Calculated properties

1. trigonal Al2AuPt3Y2 in No. 156, fixed Y2Pt3NiAl2 cell: HSE06 hybrid DFT calculated VBM–CBM gap 0.00 eV
2. orthorhombic CuLiHf4 in No. 65: PET-OMat-S (machine-learned potential) bulk modulus 86 GPa
3. BaCaNi in P21/m: DFT-LDA (remark: without LO-TO splitting) highest phonon wavenumber at q = 0 (without LO–TO splitting) 187 cm^-1
4. InGa2N3 in Imm2, at 2.5 GPa: TM volume per atom 12.5 A^3/atom
5. Cu2HgGeS2Se2 in C2: DFT-LDA E_f -0.33 eV per atom
6. monoclinic CuAuRb2Se2 in No. 12: HSE06 hybrid DFT calculated VBM–CBM gap 2.33 eV
7. CsCaScF6 in P-6: r2SCAN meta-GGA volume per atom 13.8 A^3/atom
8. orthorhombic MgCa3O4 in No. 47: mBEEF calculated lowest direct bandgap 4.797 eV
9. tetragonal Ag2Au4Ca in No. 139: HSE06 hybrid DFT density of states within about 0.2 eV of the Fermi energy 0.267 states/eV per atom
10. tetragonal Zn2CuTi3 in No. 123: HSE06 hybrid DFT volume per atom 15.2 A^3/atom
11. tetragonal Pt2Nb2Sr in No. 139: DFT-LDA density of states within about 0.2 eV of the Fermi energy 1.123 states/eV per atom
12. K2PbSe2O8 in R-3m: r2SCAN meta-GGA E_f -1.34 eV per atom